{"formula": "monoclinic CoS6V2", "sg": "C2/m", "xc": "r²SCAN+D3(BJ)", "electronic density of states near the Fermi level (within about 0.2 eV) [states/eV per atom]": 0.402, "spin polarization P close to the Fermi level [%]": 80.14, "maximum atom-resolved spin moment [Bohr magnetons]": 0.677}
{"formula": "trigonal C4HfSiTi2", "sg": "P3m1", "case": "+1.6% biaxial strain in (0001), no Poisson relaxation", "xc": "DFT-r2SCAN", "remark": "without LO-TO splitting", "top zone-centre optical mode [cm-1]": 804}
{"formula": "rhombohedral As2Ga5N2Sb", "sg": "R3m", "case": "-1% equibiaxial strain in (0001)", "xc": "HSE12s", "computed energy band gap [eV]": 0.00}
{"formula": "monoclinic NOP", "sg": "Cc", "case": "-1.5% equibiaxial strain in (001)", "xc": "DFT-PBEsol", "computed energy band gap [eV]": 5.03}
{"formula": "trigonal CGe3Pb3Sn", "sg": "P3m1", "xc": "PBEsol+SOC", "electronic density of states near the Fermi level (within about 0.2 eV) [states/eV per atom]": 0.249}
{"formula": "rhombohedral AsCuSnTe", "sg": "R3m", "xc": "DFT-PBEsol", "formation enthalpy [eV atom⁻¹]": -0.07}
{"formula": "tetragonal Al2GaN3", "sg": "I4/mmm", "case": "-1.6% equibiaxial strain in (001)", "xc": "DFT-r2SCAN", "lattice constant a [Å]": 2.854, "c lattice constant [Å]": 12.50, "volumetric mass density [g/cm^3]": 5.405, "nearest-neighbor distance averaged over all atoms [Å]": 2.018, "shortest Ga nearest-neighbour distance [Å]": 2.018, "d_max from Ga to its first coordination shell [Å]": 2.120}
{"formula": "Ca2PtZn", "sg": "Amm2", "xc": "r²SCAN+SOC", "electronic density of states near the Fermi level (within about 0.2 eV) [states/eV per atom]": 0.532, "⟨vF⟩ [10⁵ m/s]": 4.592}
{"formula": "rhombohedral potassium niobium oxide", "case": "+1.5% [11-20]/[1-100] shear strain", "xc": "DFT-HSE06", "computed direct gap Eg,dir [eV]": 4.812, "E_strained − E_unstrained [meV/atom]": 0.684, "shear stress τ [GPa]": 1.126}
{"formula": "BeS", "sg": "P-3m1", "case": "-1% biaxial strain in the (0001) plane", "xc": "r²SCAN+D3(BJ)", "frequency of the lowest Γ-point optical mode (negative values denote imaginary frequencies) [cm-1]": 172.7}
{"formula": "tetragonal LaMg2Zn2", "sg": "I4/mmm", "case": "at the lattice parameters of SrMg2Zn2", "xc": "HISS", "electronic density of states near the Fermi level (within about 0.2 eV) [states/eV per atom]": 0.632}
{"formula": "cubic Ni2SbZn", "sg": "Fm-3m", "xc": "DFT (LDA)", "remark": "without LO-TO splitting", "top zone-centre optical mode [cm-1]": 189}